crystal; system; theory; remark; result
HfO2(001) (monoclinic, fluorinated, bridging F: 7.6 nm⁻²); Si atom (bonded to 3 C and Cl) of intact adsorbed SiMe3Cl, surface concentration Γ = 0.95 nm⁻²; r²SCAN ΔSCF on r²SCAN+rVV10 geometries; "its lab check passed, but had no case like this; one of several forms of this termination; the surface is metastable, as it has a lower form; at best metastable, as a reacted form is lower"; binding energy E_b of the silicon 2p3/2 level with respect to the vacuum level of the surface without adsorbates (calibrated to one measured line) 107.16 eV
hydroxylated α-Al2O3(0001) slab carrying 15.3 bridging OH groups per square nanometer of surface; "surface O atom (bonded to H and 2 Al, and to Ni of the adsorbate; donating 2 H bonds to O; level with the adsorbate-free surface's top heavy atom; one of 2 alike) beside the adsorbed product of the step O-H* + NiCp2 → O-Ni(C5H5)* + CpH, surface concentration Γ = 0.73 nm⁻²"; PBEsol ΔSCF on r²SCAN+rVV10 geometries; "its lab check passed, but had no case like this; the product may have lower forms"; "binding energy E_b of the oxygen 1s level with respect to the vacuum level of the surface without adsorbates (calibrated to one measured line) 535.47 eV; ΔE_B(O 1s) relative to the substrate line 1.13 eV"
reaction Ti(N(CH3)2)2Cl2* → Ti(N(CH3)2)2Cl* + Cl* on Si-terminated C54-TiSi2(111) precovered with 7.3 CH3 per nm²; simulation cell of 1.36 nm² in the surface plane; optB88-vdW//rev-vdW-DF2; "the same calculation in rev-vdW-DF2 missed its lab check on clean surfaces' barriers; the layer has a lower arrangement that the search missed; the surface itself rearranges; counts from the reactant's rearranged layer; the top may be too high, as its layer is in a higher form than the reactant's; may include a further rebuilding of the surface; it binds differently on the clean surface"; transition-state destabilisation relative to the clean surface, both energies referenced to the gas (positive = less stable) 1.69 eV
Si22C22O33H66 model of organosilicate glass (SiCOH) with a methyl-to-silicon ratio of 1; reaction Si-CH3 + HBr → Si-Br + CH4 of one molecule with one Si-CH3 bond, at one 1.84 Å bond picked as typical, with the attacked Si bonded to O at 1.63, O at 1.63, O at 1.63 and C at 1.84 Å, and the leaving C to 3 H and 1 Si at angles of 111°, 111° and 111° to the bond, in the product; r²SCAN+rVV10; the glass is a bond-switching model; r(Si_attacked–Br_molecule) 2.21 angstrom
amorphous phase of In-Ga-Zn-O with 3:1:1 cation stoichiometry; "In atom (bonded to 5 O; to 6 O without the defect; 2.84 Å from the defect) at an O vacancy holding one H (charge -1; as H on metal; the missing O was bonded to 2 In and 2 Zn; nearest metals Zn at 1.7 Å, Zn at 1.9 Å, In at 2.4 Å, Zn at 2.5 Å and Ga at 3.2 Å)"; LAK on r²SCAN geometries; "such values missed their lab check, which had only other elements; a learned potential made the glass; it may ionize in a larger cell; metals trap two of the electrons, and in HSE06 such forms are almost never as stable as charge +1; includes a lasting rearrangement of the glass"; ¹¹⁵In quadrupole coupling C_Q (eQV_zz/h) -96 MHz
Sn adatom on Nb(110); -; PBEsol; the same calculation in r2SCAN+rVV10 missed its lab check on metal adatoms; adsorption energy relative to the free atom (negative = bound) -4.279 eV
orthorhombic (Pca2_1) Hf0.5Zr0.5O2(001) ferroelectric capacitor with W(110) electrodes at zero bias; 8 cation planes thick, ordered alloy, bcc W strained to fit the film, abrupt single-domain model, polarization counted from cubic fluorite, with Mg in place of all the outermost cations and 1 O removed for each outermost cation at its top interface; r²SCAN+rVV10; not checked against measurements; "difference in electron barrier height averaged over both contacts (upward minus downward polarisation) -0.35 eV; [E(P↑) − E(P↓)]/A -0.38 J m-2; top-electrode voltage at which both polarization states are equally stable (to first order) 0.34 V"
OH-terminated α-cristobalite SiO2(101) with 4.9 single Si-OH groups per nm²; loss peak (mostly the antisymmetric C-H stretch of CH3 bonded to Si) in the infrared difference spectrum (after less before, reacting groups only, field normal to the surface, 20 cm-1 line width) of the step O-SiMe3* + AlMe3 → O-AlMe2* + SiMe4 (earlier: SiMe3(NMe2) binds at O-H and loses NMe2 as HNMe2), lateral cell size 1.6 nm²; r²SCAN+rVV10; "not checked against measurements; the product may have lower forms"; IR int. loss (normalized per cell, height-matched single line) 16 km/mol
2L Al2Se3 (α-In2Se3 type, fourfold sides outward, AbBcA BaCcB); atomic planes listed from the bottom, A/B/C for anions and a/b/c for cations; r²SCAN+rVV10; not checked against measurements; "interlayer separation measured between the facing planes of atoms 3.311 angstrom; Δφ (electrostatic potential in vacuum, above minus below) 16.6 mV; rigid-layer shear (C) mode frequency 13.4 cm^-1; interlayer breathing mode frequency in the rigid-layer approximation 26.1 cm^-1; ΔV (electrostatic potential averaged over atomic sites, top layer − bottom layer) 14.0 mV; electron transfer from the bottom layer to the top layer -0.37 ×10¹² cm⁻²"
SiH2CH3 adsorbed on Si-terminated PtSi(011) (axes b < a < c) precovered with 17.7 Pt per nm²; 1.58 nm² cell; rev-vdW-DF2; an adsorbed state may be short-lived; "minimum adsorbate–surface Si–Pt distance 2.39 angstrom; minimum adsorbate–surface H–Pt distance 1.79 angstrom; d(C–H) in the adsorbate 1.10 angstrom; d(C–Si) in the adsorbate 1.88 angstrom; longest intra-adsorbate Si-H bond length 1.72 angstrom"
amorphous phase of In-Ga-Zn-O with 1:2:1 cation stoichiometry; "Ga atom (with a share of the trapped electrons; neighbours O at 1.92, 1.92 and 1.99 Å; nearest metal In at 2.72 Å; 2.61 Å from the defect) at interstitial H (charge -1; as a hydroxyl; nearest metals Ga at 2.3 Å, Ga at 2.4 Å, In at 2.5 Å, Ga at 2.6 Å and In at 2.9 Å)"; LAK on r²SCAN geometries; "such values missed their lab check; a learned potential made the glass; metals trap two of the electrons, and in HSE06 such forms are almost never as stable as charge +1; includes a lasting rearrangement of the glass"; "gallium-71 quadrupolar coupling C_Q 24.6 MHz; EFG asymmetry parameter η 0.69"
N-adatom 2×2 surface of AlN(0001), covered with H; neutral B atom on Al's site, 1.00 nm² slab cell; r²SCAN+rVV10; this method missed its lab check; segregation energy E(covered top-layer site) − E(atomic layer 5) -0.93 eV
conversion of surface-bound HCOOH to surface-bound HCOO and one H adatom on Mo(321) with acac preadsorbed at an areal density of 1.8 nm⁻²; 1.67 nm² cell, acac: acetylacetonate; r²SCAN+rVV10//rev-vdW-DF2; "the same calculation in rev-vdW-DF2 missed its lab check on clean surfaces' barriers; the layer has a lower arrangement that the search missed"; "transition-state energy relative to the adsorbed reactant 0.50 eV; reverse activation energy relative to the separately adsorbed products 2.30 eV"
silicon (Si); substitutional Bi dopant next to a substitutional Se dopant, charge 0, spin 1/2, about C3v symmetry, nucleus: Se with 3 Si at 2.42 to 2.44 Å and 1 Bi at 3.16 Å, part of the defect, 2.42 Å from the atom with the most spin; HSE06; "probably depends on the cell's size; the isotropic part lacks core polarization; in a test radical the isotropic part was over 25% off the all-electron value"; "principal ⁷⁷Se hyperfine coupling constant (smallest in magnitude) 849 MHz; intermediate-magnitude principal value of the ⁷⁷Se hyperfine tensor 849 MHz; largest-magnitude principal Se-77 HFCC 916 MHz"
the reaction MoBr* → Mo* + Br* on Si-terminated Mo3Si(110) precovered with 14.8 Si per nm²; 1.35 nm² cell; rev-vdW-DF2; "this method missed its lab check on clean surfaces' barriers; the layer has a lower arrangement that the search missed; the surface itself rearranges; the layer rearranges into a higher form than its reference, and a lower one may exist; the top lies below the separated reactants or products"; transition-state destabilisation relative to the clean surface, both energies referenced to the gas (positive = less stable) -0.52 eV
gallium zinc oxide (amorphous, 5 Ga per 1 Zn); "O atom (bonded to 3 Ga; 2.64 Å from the defect) (the lower in coupling of 2 such) at an O vacancy with one H 4.0 Å away (charge +1; as H on metal; the missing O was bonded to 3 Ga; the metals nearest to the vacant site are Ga at 1.7 Å, Ga at 2.1 Å, Ga at 2.4 Å, Ga at 3.0 Å and Ga at 3.4 Å)"; LAK on r²SCAN geometries; "such values missed their lab check; a learned potential made the glass; includes a lasting rearrangement of the glass"; C_Q (e²qQ/h) of ¹⁷O 4.51 MHz
polar orthorhombic (Pca21) HfO2 with La on 12.5% of the cation sites, Si on 6.25% of the cation sites and compensating vacancies on 3.12% of the O sites; stress-free, one quasi-random Hf26La4Si2O62 cell; r2SCAN; -; "ε_r^S (static, mean) 24.2; static k value along the long a-axis at fixed strain 22.0; b-axis static k value at fixed strain 25.9; static dielectric constant parallel to the polarization axis c at constant strain 24.9"
intermediate in the gas-phase ligand metathesis TiH3I + BH3 → TiH4 + BH2I; singlet state, after bond formation but before bond cleavage; PW6B95-D3(BJ)//ωB97X-D3(BJ); not checked against measurements; relative enthalpy ΔH at 298 K (isolated reactants taken as zero) -109.9 kJ/mol
solid Al2(C9H14N2)2(Me)2 (C9H14N2 has SMILES CC(C)(C)[N-]Cc1ccc[n-]1); molecular solid, P21/c, 4 f.u. per primitive cell; rev-vdW-DF2; -; "ρ 1.210 g/cm^3; lattice repeat distance along the unique axis 13.899 angstrom"
amorphous In-Ga-Zn oxide (In:Ga:Zn = 2:1:3); "O atom (bonded to 3 In and 1 Zn; 3.12 Å from the defect) at interstitial H (charge +1; as a hydroxyl; nearest metals In at 2.4 Å, Zn at 2.4 Å, Zn at 2.5 Å, Zn at 2.6 Å and Zn at 2.7 Å)"; r2SCAN; "such values missed their lab check; a learned potential made the glass"; "C_Q (e²qQ/h) of ¹⁷O 1.92 MHz; EFG asymmetry parameter η 0.88"
amorphous-phase GeSe; reaction Ge-Ge + H2 → Ge-H + H-Ge of one molecule with one Ge-Ge bond, mean of representative bonds, n = 3; r²SCAN on r²SCAN+rVV10 geometries; "barely checked against measurements; a learned potential made the glass; probably about 0.2 eV too low, to judge by coupled cluster on molecules; many such bonds gave no path; a higher saddle may lie on the way; at some sites it includes a lasting rearrangement of the glass"; TS energy (relative to the isolated molecule and bare glass) 1.47 eV
gallium nitride (GaN); substitutional Be impurity at the Ga site next to the F interstitial, charge 0, atom: Be with 1 F at 1.62 Å and 3 N at 1.72 to 1.79 Å, part of the defect; r²SCAN ΔSCF; such values missed their lab check, which had only other elements; Be 1s core-level binding energy shift relative to substitutional Be on the Ga site in charge state -1 0.83 eV
a-SiO2 of ordinary density, built by bond switching, containing one interstitial Ag atom; charge state -1, averaged over the lowest-energy site in each cell; r2SCAN; "this method missed its lab check; the glass is a bond-switching model"; minimum interatomic distance to Ag 2.25 angstrom
Rh(cod)* + O* ⟶ Rh(cyclo[CH2CH2CHCHCH2CHCHCH])* + OH* over rhodium(100); cod: 1,5-cyclooctadiene; rev-vdW-DF2; this method puts whole depositions too far uphill; reaction energy at infinite separation of the adsorbed species 0.03 eV